Computed values

compound	case	functional	remark	result
SiI2 on the silicon-terminated IrSi(011) surface, Miller index referred to axes b < a < c	-	r2SCAN+rVV10//rev-vdW-DF2	the same calculation in rev-vdW-DF2 missed its lab check	adsorption energy ΔE_ads (exothermic negative) -3.84 eV; formation energy E_f with respect to gaseous HI, SiH4 and H2 -3.66 eV
SiH2(NEt2)2 adsorbed on α-cristobalite SiO2(101) with 4.9 single silanols per nm²	adsorbed without dissociation, 0.61/nm²	HSE06-D3//r2SCAN+rVV10	the same calculation in r2SCAN+rVV10 missed its lab check	adsorbate binding energy E_b (more negative = stronger binding) -1.09 eV
CH2CHOH adsorbate on Mo(110)	-	RPBE//rev-vdW-DF2	the same calculation in rev-vdW-DF2 missed its lab check	adsorption energy ΔE_ads (exothermic negative) -0.81 eV; formation energy E_f with respect to gaseous CH4, H2O and H2 2.35 eV
MeOH adsorbed on bare GaAs(110)	coverage 0.74 per nm², intact	ωB97M-V//r2SCAN+rVV10	the same calculation in r2SCAN+rVV10 missed its lab check	adsorbate binding energy E_b (more negative = stronger binding) -1.03 eV
TiBr4(ads) on clean Ir(111)	adsorbed without dissociation, 0.98/nm²	rev-vdW-DF2	the same calculation in r2SCAN+rVV10 missed its lab check	adsorbate binding energy E_b (more negative = stronger binding) -2.39 eV
PhSH adsorbed on hydroxylated monoclinic HfO2(-111), with 2.3 terminal OH and 2.3 bridging OH per nm²	adsorbed without dissociation, 0.76/nm²	ωB97M-V//r2SCAN+rVV10	not checked against measurements	adsorbate binding energy E_b (more negative = stronger binding) -1.37 eV
GeH4 on pristine cubic (bixbyite) In2O3(111)	adsorbed without dissociation, 0.56/nm²	RPBE-D3//r2SCAN+rVV10	not checked against measurements; at best metastable, as a reacted form is lower in r2SCAN+rVV10	adsorbate binding energy E_b (more negative = stronger binding) -0.27 eV
Si3H8 on Si-terminated tetragonal WSi2(112) with 9.6 preadsorbed Si atoms/nm²	slab area 1.24 × 10⁻¹⁴ cm² per cell	RPBE//rev-vdW-DF2	the same calculation in rev-vdW-DF2 missed its lab check on clean surfaces	adsorption energy ΔE_ads (exothermic negative) 0.48 eV; coverage-induced change in adsorption energy from the clean surface (positive if weaker) 0.21 eV
trisilylamine adsorbed on bare β-Ga2O3(010)	adsorbed without dissociation, 0.73/nm²	ωB97M-V//r2SCAN+rVV10	not checked against measurements; the surface is metastable, as it has a lower form; at best metastable, as a reacted form is lower in r2SCAN+rVV10	adsorbate binding energy E_b (more negative = stronger binding) -2.00 eV
AlMe3 adsorbed on bare AlN(10-10)	adsorbed without dissociation, 1.08/nm²	RPA+rSE@PBEsol//r2SCAN+rVV10	not checked against measurements; counts from the monomer, though the vapour can be largely dimers; at best metastable, as a reacted form is lower in r2SCAN+rVV10	adsorbate binding energy E_b (more negative = stronger binding) -2.78 eV
ZrCp(NMe2)3 adsorbed on amorphous Si3N4 with 4.3 NH2 and 4.3 NH per nm²	adsorbed without dissociation, 0.86/nm²	ωB97M-V//r2SCAN+rVV10	not checked against measurements; partly dissociated, with a bond stretched by over 18%; one small patch, and a learned potential made the glass; the surface is metastable, as it has a lower form; a bond of the surface opens	adsorbate binding energy E_b (more negative = stronger binding) -1.76 eV
Hf(OEt)4 adsorbed on Si(100)-(2×1), with one H on each dimer atom	adsorbed without dissociation, 0.42/nm²	RPBE-D3//r2SCAN+rVV10	not checked against measurements; counts from the monomer, though the vapour can be largely dimers	adsorbate binding energy E_b (more negative = stronger binding) -0.62 eV
NMe3 adsorbed on hydroxylated monoclinic ZrO2(-111), with 4.5 bridging OH per nm²	coverage 0.75 per nm², intact	RPBE-D3//r2SCAN+rVV10	not checked against measurements	adsorbate binding energy E_b (more negative = stronger binding) -1.02 eV
ZnEt2 adsorbed on bare anatase TiO2(101)	adsorbed without dissociation, 0.52/nm²	RPA@PBEsol//r2SCAN+rVV10	not checked against measurements	adsorbate binding energy E_b (more negative = stronger binding) -0.69 eV
atomic Cl adsorbed on bare α-Al2O3(0001)	coverage 0.73 per nm²	rev-vdW-DF2//r2SCAN+rVV10	not checked against measurements; the gap nearly closes, so it's sensitive to the cell and method	adsorbate binding energy E_b (more negative = stronger binding) -1.99 eV; adsorption energy relative to ½ Cl2 -0.57 eV
H2* on CH2CHCHCH2-precovered Ru(0001), 2.0 CH2CHCHCH2 nm⁻²	slab area 1.02 × 10⁻¹⁴ cm² per cell	RPBE//rev-vdW-DF2	the same calculation in rev-vdW-DF2 missed its lab check on clean surfaces; an adsorbed state may be short-lived	adsorption energy ΔE_ads (exothermic negative) -0.17 eV
B2H6 adsorbed on hydroxylated rutile SnO2(110), with 4.7 terminal OH and 4.7 bridging OH per nm²	adsorbed without dissociation, 0.78/nm²	rev-vdW-DF2//r2SCAN+rVV10	not checked against measurements; depends on the slab's thickness	adsorbate binding energy E_b (more negative = stronger binding) -0.27 eV
SO2 adsorbed on bare TiN(100)	coverage 0.86 per nm², intact	r2SCAN+rVV10	this method missed its lab check	adsorbate binding energy E_b (more negative = stronger binding) -2.99 eV
adsorbed TiCl4 on an unsupported WS2 monolayer	adsorbed without dissociation, 0.72/nm²	RPA@PBEsol//r2SCAN+rVV10	not checked against measurements	adsorbate binding energy E_b (more negative = stronger binding) -0.39 eV
EtOH adsorbed on hydroxylated wurtzite ZnO(10-10), with 3.0 terminal OH, 3.0 bridging OH and 3.0 H2O per nm²	coverage 0.75 per nm², intact	RPBE-D3//r2SCAN+rVV10	not checked against measurements	adsorbate binding energy E_b (more negative = stronger binding) -0.68 eV
Ni(tmeda)Cl2 adsorbed on Si-terminated NiSi2(111)	tmeda: tetramethylethylenediamine	r2SCAN+rVV10//rev-vdW-DF2	the same calculation in rev-vdW-DF2 missed its lab check; may be bound too weakly, as this method favours another spin; some starts fell apart, so it may be short-lived	adsorption energy ΔE_ads (exothermic negative) -1.36 eV; formation energy referenced to solid Ni and gas-phase CH4, NH3, HCl and H2 3.71 eV
MeOH adsorbed on W(110), with half a layer of O in threefold hollows (2×1)	adsorbed without dissociation, 0.88/nm²	vdW-DF2	not checked against measurements	adsorbate binding energy E_b (more negative = stronger binding) -0.69 eV
acetylacetone (enol) adsorbed on GaN(0001), with OH on three in four of the top Ga atoms and H2O on the rest	coverage 0.95 per nm², intact	RPBE-D3//r2SCAN+rVV10	not checked against measurements; the slab has an unscreened polarization field; the surface is metastable, as it has a lower form	adsorbate binding energy E_b (more negative = stronger binding) -0.57 eV
C2H6 adsorbed on Si-terminated hexagonal MoSi2(10-11)	-	rev-vdW-DF2	this method missed its lab check	adsorption energy ΔE_ads (exothermic negative) -0.25 eV; energy of formation from CH4(g) and H2(g) 0.47 eV
CH2CCH2(ads) on nitrogen-terminated ε-TaN(10-11)	-	r2SCAN+rVV10//rev-vdW-DF2	the same calculation in rev-vdW-DF2 missed its lab check	adsorption energy ΔE_ads (exothermic negative) -3.84 eV; energy of formation from CH4(g) and H2(g) 1.36 eV
SiF4/Cu2O(111) adsorption system with a bare substrate	adsorbed without dissociation, 0.81/nm²	RPBE-D3//r2SCAN+rVV10	not checked against measurements; distant slab atoms move, so it may depend on the cell's size; the surface is metastable, as it has a lower form	adsorbate binding energy E_b (more negative = stronger binding) -0.53 eV
trisilylamine adsorbed on amorphous InGaZnO4 with 6.9 OH per nm²	adsorbed without dissociation, 0.86/nm²	RPBE-D3//r2SCAN+rVV10	not checked against measurements; one small patch, and a learned potential made the glass; the surface is metastable, as it has a lower form; at best metastable, as a reacted form is lower in r2SCAN+rVV10	adsorbate binding energy E_b (more negative = stronger binding) -0.63 eV
ZrCl4 on hydroxylated bixbyite Y2O3(111) with 3.1 bridging OH per nm²	adsorbed without dissociation, 0.52/nm²	HSE06-D3//r2SCAN+rVV10	not checked against measurements; at best metastable, as a reacted form is lower in r2SCAN+rVV10; a bond of the surface opens	adsorbate binding energy E_b (more negative = stronger binding) -3.90 eV
SiH2(NHtBu)2 adsorbed on bare Cu(111)	adsorbed without dissociation, 0.67/nm²	vdW-DF2	the same calculation in r2SCAN+rVV10 missed its lab check	adsorbate binding energy E_b (more negative = stronger binding) -0.69 eV
AlMe2Cl adsorbed on 4H-SiC(0001), with one H on each top Si atom	coverage 1.02 per nm², intact	rev-vdW-DF2//r2SCAN+rVV10	not checked against measurements; counts from the monomer, though the vapour can be largely dimers	adsorbate binding energy E_b (more negative = stronger binding) -0.37 eV
NH2/β-Mo2N(001) adsorption system, bare surface	adsorbed without dissociation, 0.69/nm²	rev-vdW-DF2	the same calculation in r2SCAN+rVV10 missed its lab check; the surface is metastable, as it has a lower form	adsorbate binding energy E_b (more negative = stronger binding) -3.56 eV
H2S(ads) on clean Nb(110)	adsorbed without dissociation, 0.81/nm²	r2SCAN+rVV10	this method missed its lab check; at best metastable, as a reacted form is lower in r2SCAN+rVV10	adsorbate binding energy E_b (more negative = stronger binding) -1.28 eV